We ran B3LYP on GaInBN3 (space group P3m1) and found that its calculated Eg (direct) is 2.253 eV.